Simulation summary

Hg2K3Sb3Zn (R32) was studied in HSE, where its computed band gap Eg equals 0.00 eV.